Computed values

## monolayer PtSe2 on Bi(01-12)
r2SCAN+rVV10 results
unrelaxed interfacial cleavage energy: 0.409 J m-2
contact work function: 4.165 eV
sheet-induced vacuum level shift: 0.575 eV

## P42/mnm IrO2(101) on Fm-3m Rh(111)
r2SCAN+rVV10 results
interface separation energy: 3.13 J m-2
shortest film–substrate distance: 1.96 Å
interfacial contact potential: 0.10 eV